First-principles data

r2SCAN run on CsRb2LaF6 in C2/m, (010) surface, 14.0 Å film finished: surface energy = 0.18 J m⁻²